Simulation summary

dissociation of adsorbed CH<sub>3</sub>CHC into adsorbed CH<sub>2</sub>CHC and H on the Co/Si-terminated CoSi(100) surface
functional: RPBE//rev-vdW-DF2
activation energy (E<sub>a</sub>) relative to the adsorbed reactant state: 0.80 eV